We ran PBE+D3(BJ) on ordered WS$_{1.75}$Te$_{0.25}$ (P3m1) (+3% [11$\bar{2}$0] uniaxial strain, lateral dimensions fixed) and found that its E$_{strained}$ − E$_{unstrained}$ is 11.07 meV/atom and its uniaxial normal stress (compression negative) is 6.393 GPa. When Pb$_2$ZrTiO$_6$ (Pmm2) (under biaxial strain of +1.6% in the (001) plane) is calculated with SevenNet-l3i5+D3(BJ) (machine-learned potential), the E$_{strained}$ − E$_{unstrained}$ is 0.545 meV/atom and the half-trace of the in-plane stress tensor (compression negative) is 1.269 GPa.